When Nb substituting for Ti in Ti2InAl in P4/mmm (1 in 16) is calculated with GGA-PBEsol, the near-Fermi-level density of states (DOS, window half-width ≈ 0.4 eV) is 0.798 states/eV per atom.
When a neutral Y vacancy in YLuSc2O6 in R3, rhombohedral (40 atoms per supercell, pure elements as reference) is calculated with r²SCAN, the formation enthalpy is 13.81 eV.
We ran HSE on Nb substituting for V in ZrVO4F in C2/m (1 in 4) and found that its calculated largest gap near E_F is 4.454 eV and its calculated occupied-unoccupied gap is 4.454 eV.
We ran HSE on CuInSnTeSe3 in P1, triclinic and found that its energy relative to the composition-weighted average of CuInSnTe4 and CuInSnSe4 in their I-4 forms is 6.444 meV/atom.
When a (110)-oriented surface of Ru2GeSn in P4/mmm, tetragonal (film 8.7 angstroms in thickness) is calculated with optB88-vdW, the near-Fermi-level density of states (DOS, window half-width ≈ 0.2 eV) is 0.780 states/eV per atom.
When CrCo3 in P6_3/mmc, hexagonal is calculated with DFT-LDA, the near-Fermi-level density of states (DOS, window half-width ≈ 0.2 eV) is 1.199 states/eV per atom and the maximum site-projected spin moment is 0.002 μB.
When Cd-site Al in Cu2CdO4 in I4_1/a, tetragonal (1-in-4 replacement) is calculated with HSE, the substitution energy is -2.79 eV.
When Tl-site Hg in Y3Tl in R-3m, rhombohedral ((111)-oriented, in-plane biaxial strain of +0.75%, 1 of 9 sites doped) is calculated with SOGGA, the near-Fermi-level density of states (DOS, window half-width ≈ 0.4 eV) is 1.226 states/eV per atom.
When Cs2IrBr5 in P4/mmm, tetragonal is calculated with HSE, the net magnetic moment μ is 0.00 μ_B/atom.
We ran SG4 on a (110)-oriented surface of Zn2OSe in I-42d, tetragonal (film 5.4 angstroms in thickness) and found that its VBM depth below vacuum is 5.56 eV.
When Mg4ZnSe5 in I-4m2 is calculated with BLYP (remark: doubtful: it includes the strain energy of another functional's geometry), the heat of formation is -1.32 eV per atom.
We ran GGA-PBEsol on a neutral Rb vacancy in vacancy-ordered double perovskite Rb2ZrCl6 in Fm-3m (36-atom cell, from the pure elements) and found that its formation enthalpy is 5.33 eV.
We ran rVV10 on Ga8Te3Se5 in Cm, monoclinic and found that its volume is 27.9 Å³ per atom.
When a (010)-oriented surface of Sr2CaIn2As4 in C2/m, monoclinic (film 8.5 angstroms in thickness) is calculated with HISS, the calculated min. direct gap is 0.359 eV.
When a neutral Si vacancy in Pd4Ni2Ge2Si in Amm2, orthorhombic (36 atoms per supercell, pure elements as reference) is calculated with optB86b-vdW (remark: doubtful: it includes the strain energy of another functional's geometry), the formation enthalpy is 3.21 eV.
When a neutral Pd vacancy in WPd2 in Immm, orthorhombic (supercell size: 27 atoms, chemical potential limit: Pd-rich) is calculated with HSE (remark: doubtful: it includes the strain energy of another functional's geometry), the formation enthalpy is 2.93 eV.